Simulation summary

crystal  symmetry  method  net magnetic moment μ [μ_B/atom]
RhAs2 (rhodium diarsenide)  No. 14  r2SCAN  0.00